Calculated properties

Within ωB97M-V/SMD//B3LYP-D4, the first intermediate (IM1) in the aqueous reaction of the NH₂O⁻ ion with Si(NH₂)₂F-NHSiH₃ (silicon nitride cluster model, Si-N cleavage) (3 further explicit waters, etchant at 1 mol/L, associative path; at this point: adduct) is found to have a Wiberg bond index of the Si–N bond to the leaving group of 0.72, a net atomic charge of the silicon centre from intrinsic atomic orbitals of 1.77 e, an IAO-derived partial atomic charge on the N being displaced of -1.18 e and a Wiberg bond order of the new Si–O bond of 0.55.
A Zn atom (neighbours O at 1.93, 1.93, 2.03 and 2.10 Å; nearest metal Ga at 2.74 Å; 2.23 Å from the defect) at an O vacancy (charge +1; the missing O was bonded to 2 In, 1 Ga and 1 Zn; nearest metals In at 1.9 Å, Zn at 2.2 Å, In at 2.4 Å, Ga at 2.6 Å and Ga at 3.7 Å) in amorphous In-Ga-Zn oxide (In:Ga:Zn = 2:3:1) was studied in HSE06 on r²SCAN geometries (remark: a learned potential made the glass; it may ionize in a larger cell; this form is never the stable one in HSE06), where its s-like net spin within the atom's PAW radius equals 0.006 electrons, its p component of the local spin magnetization in the PAW sphere equals 0.005 electrons and its on-site d spin population (PAW sphere) equals 0.007 electrons.
the gas-phase dissociative electron attachment e⁻ + GeH2Ph → GeH2 + Ph⁻ was studied in CCSD(T)//ωB97X-D3(BJ) (remark: not checked against measurements), where its thermodynamic threshold (T = 0 K) equals 1.56 eV.
Within detailed balance with unit sticking on r²SCAN+rVV10//rev-vdW-DF2, the N₂ adsorbate on the Al/Rh-terminated RhAl(110) facet (remark: the same calculation in rev-vdW-DF2 missed its lab check on binding energies) is found to have a log10 k_des (s⁻¹) at 200 °C of 9.0, a log10 k_des (s⁻¹) at 300 °C of 10.0 and a log10 k_des (s⁻¹) at 400 °C of 10.7.
an isolated slab with 6 metal-atom layers built from bulk ferroelectric Pca21 ZrO₂ in the (001) orientation (polar axis [001], (1×2) surface cell of 53 Å² with 3 × (F⁻ adsorbed on the P+ surface, F substituted for O on the P− surface)) was studied in r²SCAN+rVV10 (remark: not checked against measurements), where its average nearest-neighbour bond length in cation plane 1 starting from the polarisation's positive face equals 2.088 angstrom, its average nearest-neighbour bond length in cation plane 2 starting from the polarisation's positive face equals 2.150 angstrom, its average nearest-neighbour bond length in cation plane 3 starting from the polarisation's positive face equals 2.148 angstrom, its average nearest-neighbour bond length in cation plane 4 starting from the polarisation's positive face equals 2.148 angstrom, its average nearest-neighbour bond length in cation plane 5 starting from the polarisation's positive face equals 2.146 angstrom and its average nearest-neighbour bond length in cation plane 6 starting from the polarisation's positive face equals 2.094 angstrom.
A Cᵢ center in alpha-Al₂O₃ in #167 (charge +3, spin 1/2, about C1 symmetry, nucleus: O with 1 C at 1.37 Å and 3 Al at 1.95 to 2.24 Å, 1.37 Å from the atom with the most spin) was studied in r²SCAN on HSE06 geometries (remark: a lower, rearranged state exists; in a test radical the isotropic part was over 25% off the all-electron value), where its isotropic ¹⁷O hyperfine constant A_iso equals -32.4 MHz and its ¹⁷O axial hyperfine parameter b with A∥ = a + 2b equals -14.5 MHz.
MoSi2 in I4/mmm (C11b structure, in biaxial tension in (110), equal strains in the plane, free along its normal) was studied in DFT-r2SCAN (remark: past the first instability in r2SCAN), where its lowest normal-mode frequency of a small supercell at biaxial strain ε = 10% (centre-of-mass translations omitted, negative for an unstable mode) equals -2.98 THz and its lowest normal-mode frequency of a small supercell at biaxial strain ε = 12% (centre-of-mass translations omitted, negative for an unstable mode) equals -4.32 THz.
Within scalar-relativistic r²SCAN, a single gas-phase pair of neutral Co and Se atoms (lowest state identified, atoms colliding head-on, vs. initial relative kinetic energy) (remark: not checked against measurements; r2SCAN's free Co atom has a configuration that isn't the lowest in CCSD(T)) is found to have a minimum approach distance at an energy of 1 eV of 1.618 angstrom, a minimum approach distance at an energy of 3 eV of 1.556 angstrom, a minimum approach distance at an energy of 10 eV of 1.423 angstrom, a minimum approach distance at an energy of 30 eV of 1.235 angstrom and a minimum approach distance at an energy of 100 eV of 0.997 angstrom.
An O atom (of a hydroxyl; neighbours Ga at 1.94 Å (which has 5 O), Zn at 2.05 Å (5 O); H at 0.967 Å; 0.97 Å from the defect) at interstitial H (charge -1; as a hydroxyl; nearest metals Zn at 2.4 Å, Ga at 2.4 Å, Ga at 2.8 Å, Ga at 3.4 Å and Ga at 3.6 Å) in a-InGaZnO₄ model prepared by cooling at 270 K/ps was studied in DFT-r2SCAN (remark: such values missed their lab check; a learned potential made the glass; metals trap two of the electrons, and in HSE06 such forms are almost never as stable as charge +1; includes a lasting rearrangement of the glass), where its electric quadrupole coupling constant C_Q of the O-17 nucleus equals -6.36 MHz and its asymmetry η_Q of the quadrupole coupling tensor equals 0.79.
the Σ5 (001) twist grain boundary in CsCl-type IrAl was studied in DFT-r2SCAN (remark: not checked against measurements; a lower structure may exist), where its grain-boundary energy γ_GB equals 1.555 J/m² and its area-normalized excess volume equals 0.62 angstrom.
Within RPBE + dilute-defect thermodynamics, a V_Ni center in Ni₅Al₃ in #65 (Wyckoff multiplicity 4, site symmetry ..2/m, a < b) (remark: the same calculation in r2SCAN missed its lab check on diffusion in compounds) is found to have an apparent defect formation energy at 300 °C, stoichiometric composition of 1.07 eV, an Arrhenius formation energy at 300 °C in Al-rich material (0.2 at.% excess Al) of 0.91 eV and an Arrhenius formation energy at 300 °C in Ni-rich material (0.2 at.% excess Ni) of 1.22 eV.
Within HSE06 on r²SCAN geometries, a Ga atom (neighbours O at 1.78, 1.85 and 1.85 Å; nearest metal In at 3.01 Å; 1.67 Å from the defect) at an O vacancy (charge +1; the missing O was bonded to 1 In, 1 Ga and 1 Zn; nearest metals Ga at 1.7 Å, In at 2.0 Å, Zn at 2.5 Å, Ga at 3.2 Å and Ga at 3.5 Å) in amorphous InGaZnO_x (In/Ga/Zn molar ratio 1/4/1) (remark: not checked against measurements; a learned potential made the glass; this method's Ga and In couplings were 30 to 70% too small in two measured radicals; the isotropic part lacks core polarization; this form is never the stable one in HSE06) is found to have a ⁶⁹Ga Fermi-contact hyperfine constant of 753 MHz, a ⁶⁹Ga principal hyperfine coupling (smallest in magnitude) of 698 MHz, a ⁶⁹Ga hyperfine coupling A_yy (intermediate-magnitude principal value) of 702 MHz and a largest-magnitude ⁶⁹Ga A-tensor principal component of 859 MHz.
Within transition-state theory on HSE06-D3(BJ)//r²SCAN+rVV10, the reaction O-H* + Ru(tmm)(CO)3 → O-Ru(CO)3(tmm·H)* (Ru(tmm)(CO)3 = tricarbonyl(trimethylenemethane)ruthenium) at a full inhibitor layer of butanoic acid (bound by nPrCOOH + OH* → C4H7O2* + H2O; 0.7 per nm²) on methylated amorphous SiO2 (a model of SiOCH), with 2.8 Si-CH3 and 1.4 OH per nm² (1.45 nm² cell, gas at 10 Pa) (remark: not checked against measurements; one patch of a glass that a learned potential made; the product can fall back, so it assumes a further step that takes 1 s; the slab may have a lower form; with estimated vibrations) is found to have a log10 of the site-normalised net rate (s⁻¹) at 150 °C, parallel reactions not considered of -29.0, a log10 of the site-normalised net rate (s⁻¹) at 250 °C, parallel reactions not considered of -26.1 and a log10 of the site-normalised net rate (s⁻¹) at 350 °C, parallel reactions not considered of -24.1.
Within PBEsol on r²SCAN+rVV10 geometries, rocksalt MgO with 6 Mg replaced by Be in a supercell of 16 formula units (P1, one SQS, σ_ij = 0, pseudocubic frame with a ≤ b ≤ c) (remark: not checked against measurements; the rock-salt cell is probably only metastable; the rock-salt cell is far from its ideal form) is found to have an average BEC of Mg along a of 1.94 e, an average Born dynamical charge of Mg along b of 2.01 e, an average c-axis Born charge of magnesium of 1.95 e, an average BEC of Be along a of 1.75 e, an average Born dynamical charge of Be along b of 1.76 e and an average c-axis Born charge of beryllium of 1.71 e.
Within harmonic transition-state theory on r²SCAN+rVV10//rev-vdW-DF2, the reaction Ru(chd)(CO)3* → Ru(CO)3* + chd* on Ru(0001) precovered with 7.5 O per nm² (1.59 nm² cell, chd: 1,3-cyclohexadiene) (remark: the same calculation in rev-vdW-DF2 missed its lab check on clean surfaces' barriers; only an estimate, as no saddle converged; may be too fast, as any rise to the separated fragments isn't counted) is found to have a log10 of the forward rate constant in s⁻¹ at 200 °C of -11.8, a log10 of the forward rate constant in s⁻¹ at 300 °C of -6.8, a log10 of the forward rate constant in s⁻¹ at 400 °C of -3.3 and a log10 of the reactive uptake coefficient at 300 °C, excluding site blocking by the layer of -1.1.
Pt₂CdZn in #123 was studied in r²SCAN+SOC (remark: not checked against measurements), where its total Fermi surface area, summed over both spins equals 25.3 Å⁻², its v_F (Fermi-surface average) equals 11.5 ×10⁵ m/s and its Fermi-level DOS per atom equals 0.232 states/(eV atom).
the reaction CH3N(CH2)CH3* → CH3N(CH)CH3* + H* on W(110) was studied in RPBE//rev-vdW-DF2, where its reaction barrier measured from the adsorbed reactant equals 0.56 eV.
the aqueous conversion of [Ag(CN)(H2O)2] (distorted T-shaped, singlet, ligand bound by 1 C) to [Ag(CN)(H2O)] (linear, singlet, ligand bound by 1 C) (balanced by liquid water; ligand, in any protonation state: cyanide) was studied in r²SCAN-D4/SMD//B3LYP-D4 with no outer waters (remark: not checked against measurements), where its standard Gibbs energy change at 25 °C equals -2.5 kJ/mol.
scandium and tantalum co-doped tetragonal-phase HfO₂ (P42/nmc), at 3.12% and 3.12% of cation sites, respectively (fully relaxed, single Hf₃₀ScTaO₆₄ SQS) was studied in DFT-r2SCAN (remark: not checked against measurements; the tetragonal cell is distorted, and is tetragonal only on average; the cell is held, and may deform if free), where its average high-frequency dielectric constant ε_∞ equals 4.73.
the gas-phase ion-pair formation e⁻ + RhBr(CO)2 → RhBr(CO)⁻ + CO⁺ + e⁻ was studied in CCSD(T)//ωB97X-D3(BJ) (remark: not checked against measurements), where its thermodynamic threshold (T = 0 K) equals 12.95 eV.
Si-Si cleavage by F⁻(aq) in SiGe modeled as the SiH₂(OH)-Si(GeH₃)₃ cluster (3 added explicit waters, c(etchant) = 1 mol/L, along the associative path) was studied in ωB97M-V/C-PCM//B3LYP-D4 (remark: this method missed its lab check; in ωB97M-V/SMD it lies below a neighboring minimum, so is no barrier from that side), where its ΔG_TS2 (Si-Si breaking, T = 25 °C, relative to the free reactants) equals 10.5 kJ/mol.
A Cl atom (in Cl3Si; bonded to Si; one of 3 alike) of reacted SiCl4 (split into Cl3H2NSi (with NH2 from the slab, with no bond to the surface) and Cl (on Al)) on AlN(0001) slab with a mixed top termination of 75% Al–NH₂ and 25% Al–NH₃ (surface coverage 1.00 nm⁻²) was studied in r²SCAN+rVV10 (remark: the slab has an unscreened polarization field; other products may be lower), where its bonded Cl–Si distance equals 2.03 angstrom and its height relative to the topmost heavy atom of the surface before adsorption equals 5.8 angstrom.
Within rev-vdW-DF2, *COH → *CO + *H on NbSi₂(10-12) (Si-terminated) is found to have a breaking O-H bond distance at the TS of 1.28 angstrom, a magnitude of the TS imaginary frequency with the slab atoms held fixed of 1292 cm⁻¹, a Bader charge on the adsorbate in the transition state (net) of -1.46 e and a ZPE(TS) − ZPE(reactant state) of -0.18 eV.
Within PBEsol (partly with r²SCAN force constants) + T-matrix and Boltzmann transport, hafnium vacancies in monoclinic HfO₂ (charge state -4, free-carrier scattering neglected, defect concentration 1×10²⁰ cm⁻³, lattice parameters a < b < c) (remark: the same calculation in r2SCAN missed its lab check on dopants that give free carriers; the defect's scattering is probably a little low; the change in the bonds probably reaches beyond the atoms calculated; the host's anharmonic force constants fit less well than usual; a lower structure may have been missed; this charge state may not be the stable one) is found to have a κ_ph (∥ a, 300 K) of 8.04 W m⁻¹ K⁻¹, a κ_ph (∥ b, T = 300 K) of 9.31 W m⁻¹ K⁻¹ and a κ_ph (⊥ ab, T = 300 K) of 7.14 W m⁻¹ K⁻¹.
Within PW6B95-D3(BJ)//ωB97X-D3(BJ), the C₆H₅NH₂···cyclo[OSiH₂OSiH₂] reactant complex leading to C₆H₅NHSiH₂OSiH₂OH in the gas phase (singlet; second reactant: a molecular model of a siloxane ring of two Si; surface modeled: silica) (remark: not checked against measurements) is found to have an enthalpy minus the summed enthalpies of the isolated reactants, all at 298 K of -35.8 kJ/mol.
Within RPBE//rev-vdW-DF2, the CH₃CH + O → CH₃C + OH reaction with all species adsorbed on Ir(111) (remark: not checked against measurements) is found to have a ΔE of reaction with adsorbates at infinite separation of -0.76 eV.
Within ωB97M-V//ωB97X-D3(BJ), the gas-phase ion-pair formation e⁻ + SnFCl3 → SnCl3⁺ + F⁻ + e⁻ (remark: not checked against measurements) is found to have a thermodynamic threshold (T = 0 K) of 9.93 eV.
Within r²SCAN-D4//ωB97X-D3(BJ), the gas-phase dissociative ionization e⁻ + MgCp(SMe) → Mg(SMe)⁺ + Cp + 2 e⁻ (remark: not checked against measurements) is found to have a thermodynamic threshold (T = 0 K) of 10.54 eV.
Within PBEsol on rescaled r²SCAN geometries, a free-standing 1.21 nm diameter [100] nanowire of Rh in Fm-3m (32 atoms per repeat) (remark: functionals differ widely on its moments) is found to have a Fermi-level DOS per atom of 1.36 states/(eV atom).
Within r²SCAN with a full core hole, an O atom (neighbours Zn at 2.00 Å (which has 5 O), Ga at 2.00 Å (5 O), Zn at 2.01 Å (4 O), Zn at 2.04 Å (5 O)) in amorphous In-Ga-Zn oxide (In:Ga:Zn = 1:3:2) (defect-free, quenched sample 4, rearranged to a lower form, 1 eV broadening, energy scale calibrated to ZnO's measured peak) (remark: such values missed their lab check; a learned potential made the glass) is found to have an O K-edge onset energy (σ = 0.25 Mb) of 532.18 eV, a centroid energy of the O K-edge absorption spectrum between 528 and 548 eV of 538.81 eV, an O K-edge XANES peak energy (peak 1 of 4) of 534.7 eV, an O K-edge absorption peak energy (2nd of 4 peaks) of 537.5 eV, an energy of the 3rd of 4 absorption maxima at the oxygen K edge of 540.2 eV and a 4th peak energy in O K-XANES (of 4 peaks) of 547.0 eV.
Within ωB97M-V//ωB97X-D3(BJ), gaseous RhOF2 (name: difluorooxorhodium) is found to have a spin degeneracy of the electronic ground state of 2.
Within HSE06-D3(BJ)//r²SCAN+rVV10, the reaction SiH2* → SiH* + H* (decomposition of an adsorbed fragment; the group's H moves to a surface Si atom that is bonded to its site) bridging neighbouring atoms of two dimers in one row (Si and Si) on otherwise clean Si(001)-2×1, strained by +1.5% in its plane (2.44 nm² cell) (remark: r2SCAN+rVV10 missed its lab check on barriers; a bare dimer is flat rather than buckled in some state; a state with two lone dangling bonds may have a lower, spin-polarized form; on this stretched face a flat dimer may be lower) is found to have an activation energy E_a of 1.08 eV and a reverse barrier of 0.92 eV.